DFT results

ZrPtS4 (P2/m), +0.8% biaxial strain in the (100) plane
functional: PBE+D3(BJ)
longest distance from Zr to its first shell of neighbours: 2.561 Å
strain normal to the (100) plane: -0.678 %

Nb2Mo3 (C2/m), +1% uniaxial strain along [100]
functional: DFT-r2SCAN
density of states within about 0.2 eV of the Fermi level: 0.529 states/eV per atom
energy relative to the unstrained cell: 0.888 meV/atom
uniaxial stress, positive in tension: 1.781 GPa